Computed values

argutite (germanium dioxide), interstitial Co (Co_i) diffusion, path: the lowest for long-range travel along one line, charge +3
functional: HSE06
remark: a change of spin could lower the barrier; a rival form or path lies close; not checked against measurements
lowest principal value of the saddle's elastic dipole less the ground state's orientation average (positive if it expands the crystal): -22.7 eV
middle principal value of the saddle's elastic dipole less the ground state's orientation average (positive if it expands the crystal): 5.7 eV
highest principal value of the saddle's elastic dipole less the ground state's orientation average (positive if it expands the crystal): 34.6 eV